With GGA-PBE, we obtain for the (110) surface of zinc-blende CdTe (F-43m) (11.7 Å film) a mean nearest-neighbor separation of 2.826 Å, a z_max − z_min of the slab's atomic positions of 9.780 Å and a shortest interatomic distance d_min of 2.804 Å.
With GGA-PBE, we obtain for TlSbTe2 (11-20) (R-3m, #166) (11.2 Å film) a mean nearest-neighbor separation of 3.091 Å, a z_max − z_min of the slab's atomic positions of 9.115 Å and a shortest interatomic distance d_min of 2.912 Å.